DFT results

VGeS₄ (space group I4₁md) by DFT-HSE06 (remark: doubtful: the cell and its end members may not have kept one structure) => VS₂–GeS₂ mixing energy (P42/mnm endmembers as reference) -5.014 meV/atom
V₃GeS₈ (space group Immm) by DFT-PBEsol (remark: doubtful: the cell and its end members may not have kept one structure) => VS₂–GeS₂ mixing energy (P42/mnm endmembers as reference) 15.57 meV/atom